Simulation summary

Calculations on an In atom (bonded to 6 O; 3.63 Å from the defect) at interstitial H (charge +1; as a hydroxyl; nearest metals In at 2.4 Å, In at 2.4 Å, In at 2.5 Å, In at 2.7 Å and In at 3.5 Å) in In₂O₃ (amorphous) with r²SCAN (remark: such values missed their lab check, which had only other elements; a learned potential made the glass; the structure isn't a minimum in HSE06) yield an indium-115 quadrupolar coupling C_Q of 301 MHz and an asymmetry parameter of the nuclear quadrupole interaction of 0.65.
With r2SCAN+rVV10 on rescaled r2SCAN geometries, we obtain for the V_Al–I complex in TiAlN₂ [I4₁/amd, No. 141] (I next to 6 N and 1 Ti, one Ti atom moved from its own site to a site of Al, including the vacancy's formation, I taken from I2 gas, removed Al referred to the pure element) (remark: not checked against measurements) an E_sol (no ZPE) of 11.30 eV and a zero-point-corrected dissolution energy (zero-point term from r²SCAN) of 11.33 eV.
Calculations on Ca on Zr's site next to Cl on O's site in monoclinic ZrO2 [P21/c] (charge 0, spin 1/2, on the O site with 3 Zr at a mean 2.09 Å, about C1 symmetry, nucleus: Zr with 7 O at 2.07 to 2.29 Å and 1 Cl at 2.87 Å, 2.13 Å from the atom with the most spin) with HSE (remark: this charge is never the stable one; the isotropic part is numerically unsure by about 3 MHz; the isotropic part lacks core polarization) yield an A(⁹¹Zr) principal value (smallest in magnitude) of 7.00 MHz, a ⁹¹Zr hyperfine interaction tensor eigenvalue of second-largest magnitude of 7.87 MHz and an A(⁹¹Zr) principal value (largest in magnitude) of 8.31 MHz.
Calculations on an O–Sb defect pair (Oᵢ–Sb_Ge) in germanium-I (at the experimental lattice parameters, charge state +1) with r²SCAN yield a QTAIM charge of a single Ge atom 3.7 Å away from the defect centre of 0.02 e, a QTAIM charge of a single Ge atom 3.8 Å away from the defect centre of -0.01 e, a QTAIM charge of a single Ge atom 3.9 Å away from the defect centre of 0.02 e, a QTAIM charge of a single Ge atom 4.0 Å away from the defect centre of -0.01 e, a QTAIM charge of a single Ge atom 4.2 Å away from the defect centre of 0.02 e and a QTAIM charge of a single Ge atom 4.4 Å away from the defect centre of 0.01 e.
Calculations on CH₃C(CH₂)NH₂* → CH₃C(CH)NH₂* + H* on Pt(111) with harmonic transition-state theory on RPBE//rev-vdW-DF2 yield a decadic logarithm of the forward rate coefficient in s⁻¹ at 200 °C of 3.6, a decadic logarithm of the forward rate coefficient in s⁻¹ at 300 °C of 5.3, a decadic logarithm of the forward rate coefficient in s⁻¹ at 400 °C of 6.5, a log10 k_b (s⁻¹ per site, unit coverages) at 300 °C of 6.2 and a base-10 logarithm of the reactive sticking coefficient at 300 °C of -8.5.
With PBEsol at r2SCAN's lattice, we obtain for a Mn–B defect pair (Mn_Ga–B_Ga) in wurtzite gallium nitride [P6₃mc, No. 186] (charge -1, C1 symmetry, local vibrational mode: the 2nd highest of 7) (remark: may lie within the host's longitudinal optical band) a harm. freq. of 740 1/cm.
Calculations on a surface Cu atom (bonded to 9 Cu, and to O of the adsorbate; 0.1 Å above the adsorbate-free surface's top heavy atom) beside intact adsorbed SiMe3(OH) on clean Cu(111) surface (areal coverage of 1.14 per square nanometer) with RPBE ΔSCF on r2SCAN+rVV10 geometries (remark: its lab check passed, but had no case like this) yield a Cu 2p3/2 binding energy (referenced to the Fermi level, calibrated to one measured line) of 932.42 eV and a binding energy offset of the copper 2p3/2 photoemission peak from the substrate's own peak of -0.39 eV.
Calculations on a Zn atom (bonded to 4 O; 2.42 Å from the defect) at interstitial H (charge -1; as a hydroxyl; nearest metals Zn at 2.4 Å, Zn at 2.4 Å, Zn at 2.4 Å, Zn at 2.4 Å and In at 2.5 Å) in amorphous In-Zn-O with In:Zn = 1:2 with LAK on r2SCAN geometries (remark: such values missed their lab check; a learned potential made the glass; it may ionize in a larger cell; metals trap two of the electrons, and in HSE06 such forms are almost never as stable as charge +1) yield a ⁶⁷Zn quadrupole coupling constant (C_Q) of 19.2 MHz.
With r2SCAN+rVV10, we obtain for the etch step *TiF2 + HCl(g) → *TiF2-Cl + H (on 1 O) (HCl splitting its H-Cl bond) on anatase TiO₂(101) fluorinated to 5.2 terminal plus 5.2 bridging F per nm² (simulation cell of 1.16 nm²) (remark: not checked against measurements) a reaction barrier measured from the adsorbed initial state of 1.33 eV, a ΔE_TS vs. isolated reactants of 1.13 eV, a reverse activation barrier of 0.09 eV and an overall forward barrier (maximum energy rise between any two states in reaction order) of 1.33 eV.
Calculations on the reaction CNH2* → CNH* + H* on Al-terminated Ni2Al3(10-11) with RPBE//rev-vdW-DF2 yield an E_a from the adsorbed reactant of 1.73 eV.
With r2SCAN+rVV10//rev-vdW-DF2, we obtain for V(C₅H₅)₂F in solid form (crystalline molecular solid, P2/c symmetry, primitive-cell Z = 4) (remark: the same calculation in rev-vdW-DF2 missed its lab check on differences between like compounds; melting and decomposition are ignored) a common logarithm of the equilibrium vapor pressure in Pa at 25 °C of -3.1, a common logarithm of the equilibrium vapor pressure in Pa at 50 °C of -1.6, a common logarithm of the equilibrium vapor pressure in Pa at 100 °C of 0.7, a common logarithm of the equilibrium vapor pressure in Pa at 150 °C of 2.4 and a temperature at which the vapour pressure of the solid reaches 1 Torr of 414 K.
Calculations on the reaction Si-Si + H2 → Si-H + H-Si of one molecule with one Si-Si bond in silicon-rich a-SiN:H ([H] = 13 at.%, cell composition Si₅₂N₅₆H₁₆) (low-product site with a 2.37 Å Si–Si bond, target Si bound to 3 N and 1 Si, leaving Si bound to 3 N and 1 Si inclined at 98°, 98° and 117° to the bond) with rev-vdW-DF2 on r2SCAN+rVV10 geometries (remark: not checked against measurements; the glass is a bond-switching model) yield an encounter complex energy relative to the infinitely separated molecule and glass of -0.06 eV.
With r²SCAN, we obtain for a H–vacancy defect pair (Hᵢ–V_S) in zincblende zinc sulphide [F4̄3m, No. 216] (charge +1, C2v symmetry, local vibrational mode: the 3rd highest of 3, a bend or wag of H across its bonds to Zn and Zn) a H→D isotope shift of the defect's harmonic vibrational frequency of -177.4 1/cm and a ν(H)/ν(D) (harmonic, H → D at the defect) of 1.395.
Calculations on CuI + Si₂Cl₆ → Cu(SiCl₃) + SiCl₃I (silylation, gas phase) with transition-state theory with Eckart tunneling on ωB97M-V//ωB97X-D3(BJ) (remark: not checked against measurements) yield a log₁₀[k_∞(100 °C)/(cm³ molec⁻¹ s⁻¹)] of -18.1, a log₁₀[k_∞(200 °C)/(cm³ molec⁻¹ s⁻¹)] of -17.4, a log₁₀[k_∞(300 °C)/(cm³ molec⁻¹ s⁻¹)] of -16.8 and a log₁₀[k_∞(400 °C)/(cm³ molec⁻¹ s⁻¹)] of -16.5.
With RPBE-D3//r2SCAN+rVV10, we obtain for RuO₄ on Si(100)-(2×1) where every dimer carries one NH₂ on one atom and one H on the other, the NH₂ always on the same side of the row (molecular adsorbate, areal density 0.85 nm⁻²) (remark: not checked against measurements; the gap nearly closes, so it's sensitive to the cell and method; at best metastable, as a reacted form is lower in r2SCAN+rVV10; a bond of the surface opens) an adsorbate binding energy E_b (more negative = stronger binding) of -2.27 eV.
With PBEsol on r2SCAN geometries, we obtain for Ta_i in amorphous Ta₅₀Si₂₀N₃₀ (inserted into the largest voids, then relaxed, average over sites) (remark: not checked against measurements; a learned potential made the glass; an estimate, as the glass settled further at some sites) a solution energy with respect to elemental bulk Ta of 0.02 eV.
Calculations on an O atom (bonded to 2 In and 1 Ga; 3.95 Å from the defect) at interstitial H (charge -1; as a hydroxyl; nearest metals Ga at 2.4 Å, In at 2.5 Å, In at 2.7 Å, In at 2.9 Å and In at 3.0 Å) in amorphous In-Ga oxide (In:Ga = 2:1) with HSE06 on r2SCAN geometries (remark: such values missed their lab check; a learned potential made the glass; the structure isn't a minimum in HSE06; it may ionize in a larger cell; metals trap two of the electrons, and in HSE06 such forms are almost never as stable as charge +1) yield an electric quadrupole coupling constant C_Q of the O-17 nucleus of 5.38 MHz.
Calculations on CH3OH adsorbed on Ir(111) precovered with 1.9 hfac per nm² (1.61 nm² cell, hfac: hexafluoroacetylacetonate) with RPBE//rev-vdW-DF2 (remark: the same calculation in rev-vdW-DF2 missed its lab check on clean surfaces; the clean surface's cell may differ in width) yield a change in adsorption energy relative to the clean surface (positive = weaker binding) of 0.31 eV.
Calculations on gaseous SnCl2(thf) (name: dichloro(tetrahydrofuran)tin) with binary-encounter-Bethe (BEB) theory on G0W0 levels//ωB97X-D3(BJ) (remark: not checked against measurements) yield a total electron impact ionisation cross-section at 70 eV of 23.8 Å², a total electron impact ionisation cross-section at 100 eV of 22.8 Å², a total electron impact ionisation cross-section at 200 eV of 17.7 Å², a total electron impact ionisation cross-section at 500 eV of 10.2 Å² and a total electron impact ionisation cross-section at 1000 eV of 6.13 Å².
With r²SCAN, we obtain for TiAl [P4/mmm] (L10 structure, in shear on (001) along [100], other stresses relaxed) (remark: run without spin, though a magnetic state lies lower at the highest stress) a strain energy at 1.4% shear strain of 1.2 meV atom⁻¹, a strain energy at 3.5% shear strain of 7.6 meV atom⁻¹, a strain energy at 7% shear strain of 30.0 meV atom⁻¹, a strain energy at 10.5% shear strain of 65.8 meV atom⁻¹, a strain energy at 14% shear strain of 112.5 meV atom⁻¹ and a strain energy at 17.5% shear strain of 165.8 meV atom⁻¹.
Calculations on an isolated pair of neutral Ta and Hg atoms (lowest electronic state found, relative to the separate atoms) with scalar-relativistic PBE0 (remark: not checked against measurements; lacks spin-orbit coupling, which matters here) yield an interaction energy ΔE_int at 2 Å of 4.690 eV, an interaction energy ΔE_int at 2.2 Å of 1.793 eV, an interaction energy ΔE_int at 2.4 Å of 0.534 eV, an interaction energy ΔE_int at 2.6 Å of -0.039 eV and an interaction energy ΔE_int at 2.8 Å of -0.241 eV.
Calculations on the As–vacancy pair moving on the Si sublattice in 3C-silicon carbide [F4̄3m, No. 216] (path: the lowest for long-range travel, charge 0) with r²SCAN (remark: a rival form or path lies close; not checked against measurements) yield a lowest eigenvalue of the saddle-point elastic dipole tensor relative to the orientation-averaged ground state (positive for lattice expansion) of 0.9 eV, a middle eigenvalue of ΔP = P_saddle − ⟨P_ground state⟩, with ⟨ ⟩ the average over orientations (positive for lattice expansion) of 16.4 eV and a largest principal value of the saddle-point elastic dipole tensor relative to the orientationally averaged ground-state dipole tensor (positive for lattice expansion) of 23.9 eV.
Calculations on a surface O atom (bonded to 2 H and Hf; donating an H bond to O; 0.3 Å above the adsorbate-free surface's top heavy atom; one of 2 alike) beside intact adsorbed hexafluoroacetylacetone (enol) on hydroxyl-covered m-HfO₂(1̄11) with terminal OH at 2.3/nm², bridging OH at 2.3/nm² and H₂O at 2.3/nm² (areal coverage of 0.76 per square nanometer) with PBEsol ΔSCF on r2SCAN+rVV10 geometries (remark: its lab check passed, but had no case like this; at best metastable, as a reacted form is lower; a bond of the surface opens) yield an O 1s core-level binding energy (CLBE, from the surface's pre-adsorption vacuum level, aligned to one measured peak) of 538.06 eV and a binding energy offset of the oxygen 1s photoemission peak from the substrate's own peak of 3.18 eV.
Calculations on InAlP2 (P-4m2) with Mg on 6.25% of the In sites (6.8×10²⁰ cm⁻³) (ordered alloy, periodic array of neutral dopants, at the undoped r2SCAN lattice, no spin-orbit coupling) with LAK on r2SCAN geometries (remark: not checked against measurements) yield a VBM shift upon doping, with host-core alignment of 0.042 eV, a spectral weight retained by the valence band edge of 98 %, a Mg contribution to the valence band maximum of 0.4 %, a doping-induced conduction band edge shift (aligned at the host cores) of 0.060 eV, a remaining spectral weight at the bottom of the conduction band of 99 % and a proportion of the CBM wavefunction residing on Mg of 0.4 %.